{"compound": "InGaZnO₄ with an amorphous structure", "system": "In atom (bonded to 6 O; 3.10 Å from the defect) at interstitial H (charge +1; as a hydroxyl; nearest metals Zn at 2.5 Å, Zn at 2.5 Å, In at 2.6 Å, In at 2.8 Å and In at 3.1 Å)", "method": "DFT (r2SCAN)", "remark": "not checked against measurements; a learned potential made the glass; includes a lasting rearrangement of the glass; without the cell's charged background, about 0.2 eV higher per unit of positive charge; with the core hole its sign may differ", "initial-state In 1s binding-energy shift (relative to its element's mean in the defect-free film) [eV]": -0.18, "initial-state In 1s binding-energy shift (relative to the same atom without the defect) [eV]": 0.07}